Computed values

Compound  Space group  Functional  Average Bader volume of Cs [Å³]  Average Bader volume of Ba [Å³]  Average Bader volume of Pb [Å³]  Average Bader volume of Se [Å³]
Cs2BaPb2Se4  C2/m  r2SCAN+rVV10  39.3  27.6  29.8  42.1